Simulation summary

Q: What does scalar-relativistic Hartree-Fock give for an isolated C⁰–P⁰ atom pair (lowest state found, impact parameter b = 0, vs. Ecm) (remark: not checked against measurements)?
A: The closest-approach distance at 1 eV is 1.268 Å, the closest-approach distance at 3 eV is 1.217 Å, the closest-approach distance at 10 eV is 1.106 Å, the closest-approach distance at 30 eV is 0.947 Å, the closest-approach distance at 100 eV is 0.698 Å and the closest-approach distance at 300 eV is 0.4758 Å.

Q: What does transition-state theory on ωB97M-V//r2SCAN+rVV10 give for SiH4 adsorbed on Si(100)-(2×1), with one Cl on each dimer atom (1.18 nm² cell, gas at 10 Pa) (remark: not checked against measurements)?
A: The common logarithm of the fraction of sites occupied by the intact molecule at equilibrium at 250 °C, disregarding reactions is -8.1.

Task: estimate the r2SCAN on r2SCAN+rVV10 geometries result for a surface O atom (bonded to 3 Hf, and to Hf of the adsorbate; 1.4 Å below the adsorbate-free surface's top heavy atom) beside the adsorbed product of the step O-H* + O-Hf(NMe2)3* → (O)2Hf(NMe2)2* + HNMe2 (earlier: Hf(NMe2)4 binds at O-H and loses NMe2 as HNMe2) on (1̄11)-oriented monoclinic HfO₂ after surface hydroxylation (2.3 × 10¹⁴ terminal and 2.3 × 10¹⁴ bridging OH groups/cm²) (coverage 0.76 × 10¹⁴ cm⁻²) (remark: the product may have lower forms).
Answer: ground-state QTAIM charge of O -1.35 e and final-state Bader charge of O, including the core-hole charge -0.82 e

Q: What does PBE0-D3(BJ) give for gaseous [ZnMe(NEt2)]2?
A: The coordination bond length Zn-C, central atom to ligand is 1.950 Å, the shortest Zn–N bond distance between the central atom and a ligand is 2.040 Å, the largest Zn-N separation between central Zn and a ligand N is 2.044 Å, the intrinsic atomic orbital charge on the central Zn is 1.28 e, the q_Bader(Zn), central atom is 0.98 e and the separation of the two central atoms is 2.854 Å.

Task: estimate the transition-state theory on PBE0-D3(BJ) result for the gas-phase reaction Ti(NEtMe)(OMe)3 → Ti(NHMe)(OMe)3 + C2H4 (remark: not checked against measurements).
Answer: log10(k∞/s⁻¹) at 200 °C -17.0, log10(k∞/s⁻¹) at 300 °C -11.6 and log10(k∞/s⁻¹) at 400 °C -7.9

Task: estimate the r2SCAN+rVV10 result for the polar orthorhombic Pca2_1 phase of HfO₂ with 12.5% of its cations replaced by Y plane by plane in adjacent planes normal to its a axis and 3.12% of its O sites vacant for charge compensation (unstrained Hf₂₈Y₄O₆₂ supercell).
Answer: V per cation 33.81 Å^3 and mean polar displacement of the anions from their fluorite sites 0.240 Å

Task: estimate the r2SCAN with semicore states result for a Ga atom (bonded to 4 O at 1.83 to 1.88 Å) in amorphous In-Ga-Zn-O (In:Ga:Zn = 3:1:2) (pristine structure from quench run 4) (remark: such values missed their lab check; a learned potential made the glass).
Answer: ⁷¹Ga quadrupole coupling C_Q (eQV_zz/h) 16.4 MHz

Q: What does r2SCAN with HSE06 band edges give for interstitial N in rutile SnO2 (space group P42/mnm) (remark: a lower state may be missing; an unsure finite-size correction; the host's gap may be too narrow)?
A: The charge-state transition level (3+/2+) referenced to the VBM is 1.03 eV and the charge-state transition level (3+/2+) under the CBM is 1.82 eV.

Q: What does RPBE//rev-vdW-DF2 give for the reaction Ni(tmeda)Cl2* → Ni(CH3N(CH2)CH2CH2N(CH3)CH3)Cl2* + H* on Al/Ni-terminated NiAl(110) (tmeda: tetramethylethylenediamine) (remark: this method puts whole depositions too far uphill; may be bound too weakly, as this method favours another spin)?
A: The ΔE_rxn (species adsorbed separately) is 0.50 eV.

Task: estimate the LAK on r2SCAN geometries result for an H atom (neighbours Zn at 1.76 Å (which has 4 O); nearest O at 2.40 and 2.43 Å) with the most spin in its sphere at interstitial H (charge 0; as H on metal; nearest metals Zn at 1.8 Å, Zn at 2.4 Å, Ga at 2.4 Å, In at 2.5 Å and In at 2.9 Å) in InGaZnO₄ in the amorphous state (remark: a learned potential made the glass; this form is never the stable one in HSE06).
Answer: ¹H Fermi contact hyperfine coupling 911 MHz, principal value of A(¹H) with the smallest magnitude 909 MHz, intermediate-magnitude principal value of the ¹H hyperfine tensor 912 MHz and largest-magnitude eigenvalue of the ¹H hyperfine matrix 912 MHz

Task: estimate the scalar-relativistic MP2 result for an isolated N⁰–V⁰ atom pair (lowest state found, impact parameter b = 0, vs. Ecm) (remark: not checked against measurements).
Answer: closest-approach distance at 1000 eV 0.3471 Å and closest-approach distance at 3000 eV 0.2141 Å

Task: estimate the r2SCAN+rVV10//rev-vdW-DF2 result for the reaction CuCl* → Cu* + Cl* on Al-terminated θ-CuAl2(001) precovered with 6.8 CH3 per nm² (A = 1.46 nm²) (remark: the same calculation in rev-vdW-DF2 missed its lab check on clean surfaces' barriers; the saddle has no imaginary mode on a rigid slab; the surface itself rearranges; the layer rearranges into a higher form than its reference, and a lower one may exist).
Answer: ETS − E(gas-phase reactant) -2.78 eV